Ag2GeO3 [P212121]
functional: the study of doping limits (r2SCAN, against HSE06's band edges)
n-type doping limit below the conduction-band bottom: -0.403 eV
p-type doping limit above the valence-band top: -0.37 eV

Sn2Be2SbP3 [C2]
functional: the study of doping limits (r2SCAN, against HSE06's band edges)
n-type doping limit below the conduction-band bottom: 0.13 eV
p-type doping limit above the valence-band top: -0.38 eV

silver mercury indium telluride (Ag3Hg2In3Te8) [P-4]
functional: the study of doping limits (r2SCAN+rVV10, against HSE06's band edges)
n-type doping limit below the conduction-band bottom: 0.033 eV
p-type doping limit above the valence-band top: 0.18 eV

BiSb3Te6 [R3m]
functional: the study of doping limits (r2SCAN+rVV10, against HSE06's band edges)
n-type doping limit below the conduction-band bottom: 0.13 eV
p-type doping limit above the valence-band top: -0.38 eV

K2NiF4-type calcium orthogermanate
functional: the study of doping limits (r2SCAN, against HSE06's band edges)
n-type doping limit below the conduction-band bottom: 1.14 eV
p-type doping limit above the valence-band top: 0.98 eV

lithium tantalum oxide (LiTaO2) [P63/mmc]
functional: the study of doping limits (r2SCAN, against HSE06's band edges)
n-type doping limit below the conduction-band bottom: 1.32 eV

In2CuS3I [Cm]
functional: the study of doping limits (r2SCAN, against HSE06's band edges)
n-type doping limit below the conduction-band bottom: 0.085 eV
p-type doping limit above the valence-band top: 0.13 eV

AlGeO3 [P-31m]
functional: the study of doping limits (r2SCAN+rVV10, against HSE06's band edges)
n-type doping limit below the conduction-band bottom: 1.00 eV
p-type doping limit above the valence-band top: 2.01 eV

NaGeSbO5 [C2/c]
functional: the study of doping limits (r2SCAN, against HSE06's band edges)
n-type doping limit below the conduction-band bottom: -0.30 eV
p-type doping limit above the valence-band top: 1.28 eV

MgSn2O5 [Cmcm]
functional: the study of doping limits (r2SCAN, against HSE06's band edges)
n-type doping limit below the conduction-band bottom: -0.59 eV
p-type doping limit above the valence-band top: 1.73 eV

Ag2InGaSe4 [I-42m]
functional: the study of doping limits (r2SCAN, against HSE06's band edges)
n-type doping limit below the conduction-band bottom: -0.14 eV
p-type doping limit above the valence-band top: -0.17 eV

Sn2As2Te5 [P-3m1]
functional: the study of doping limits (r2SCAN+rVV10, against HSE06's band edges)
n-type doping limit below the conduction-band bottom: 0.59 eV
p-type doping limit above the valence-band top: -0.30 eV

Na2CuP [Cmcm]
functional: the study of doping limits (r2SCAN+rVV10, against HSE06's band edges)
n-type doping limit below the conduction-band bottom: -0.66 eV
p-type doping limit above the valence-band top: -0.91 eV
lower doping limit: -0.91 eV

bismuth indium sulfide (BiInS3) [P21/m]
functional: the study of doping limits (r2SCAN+rVV10, against HSE06's band edges)
n-type doping limit below the conduction-band bottom: 0.23 eV
p-type doping limit above the valence-band top: 0.63 eV
higher doping limit: 0.63 eV

zinc-blende BePo [F-43m]
functional: the study of doping limits (r2SCAN+rVV10, against HSE06's band edges)
n-type doping limit below the conduction-band bottom: 0.96 eV
p-type doping limit above the valence-band top: -0.93 eV

cadmium gallium selenide (Cd2Ga2Se5) [P21]
functional: the study of doping limits (r2SCAN+rVV10, against HSE06's band edges)
n-type doping limit below the conduction-band bottom: 0.25 eV
p-type doping limit above the valence-band top: 0.54 eV